crystal, theory, remark, result
amorphous 77Ta2O5-23HfO2 (mol%), r2SCAN+rVV10, a learned potential made the glass, density 7.648 g/cm³; Young's modulus 96.967 GPa; mean coordination of the cations 5.771; mean bond length 1.981 Å; formation energy -3.098 eV/atom
amorphous 69.6SnO2-21.7WO3-8.7Al2O3 (mol%), r2SCAN+rVV10, a learned potential made the glass, density 6.13 g/cm³
amorphous Ge22Ag18Te60, r2SCAN+rVV10, a learned potential made the glass, density 6.189 g/cm³; Young's modulus 31.030 GPa; mean coordination 3.553; mean bond length 2.783 Å; formation energy 0.039 eV/atom
amorphous Si0.36Mg0.25La0.24Al0.15O1.376N0.12, r2SCAN+rVV10, a learned potential made the glass, density 3.925 g/cm³; Young's modulus 94.127 GPa; mean coordination of the cations 4.962; mean bond length 2.050 Å; formation energy -3.064 eV/atom
amorphous Ge31As22S26Se21, r2SCAN+rVV10, a learned potential made the glass, density 4.04 g/cm³
amorphous 80TeO2–20WO3 (mol%), r2SCAN+rVV10, a learned potential made the glass, density 5.90 g/cm³
amorphous Hf67Lu18Ta9La6 oxide, r2SCAN+rVV10, a learned potential made the glass, density 9.15 g/cm³
amorphous In82Ga9Si9 oxide, r2SCAN+rVV10, a learned potential made the glass, density 6.374 g/cm³; Young's modulus 104.265 GPa; mean coordination of the cations 5.379; mean bond length 2.101 Å; formation energy -1.924 eV/atom